First-principles data

Calculations on the HCOOH adsorbate on Mo(110) with rev-vdW-DF2 yield a ΔZPVE on adsorption of 0 eV, an adsorbate net charge from Bader charge analysis of -0.99 e, a ΔΦ (after minus before adsorption) at one adsorbate per 1.12 nm² of -0.40 eV and a highest-frequency harmonic mode of the adsorbate of 3484 cm-1.
Calculations on adsorbed Al(acac)(CH<sub>3</sub>)<sub>2</sub> on ruthenium (10-11) (acac: acetylacetonate) with rev-vdW-DF2 yield a ΔZPVE on adsorption of -0.05 eV, an adsorbate net charge from Bader charge analysis of -0.39 e, a ΔΦ (after minus before adsorption) at one adsorbate per 1.59 nm² of -0.64 eV and a highest-frequency harmonic mode of the adsorbate of 3065 cm-1.